When Ba₃Ga₁₀GeO₂₀ (space group C2/m) is calculated with r2SCAN, the electrons per atom (filled shells, Ge 4s) is 0.6, the band centre from the valence band top (filled shells, Ge 4s) is -7.04 eV, the electrons per atom (filled shells, Ge 4p) is 0.9, the band centre from the valence band top (filled shells, Ge 4p) is -3.96 eV, the electrons per atom (filled shells, O 2p) is 5.0 and the band centre from the valence band top (filled shells, O 2p) is -1.96 eV.
We ran r2SCAN on K4RhIr3S8 (space group R-3m) and found that its electrons per atom (filled shells, K 3p) is 6.0, its band centre from the valence band top (filled shells, K 3p) is -14.49 eV, its electrons per atom (filled shells, Rh 4d) is 7.9, its band centre from the valence band top (filled shells, Rh 4d) is -2.52 eV, its electrons per atom (filled shells, Ir 5d) is 7.6 and its band centre from the valence band top (filled shells, Ir 5d) is -2.59 eV.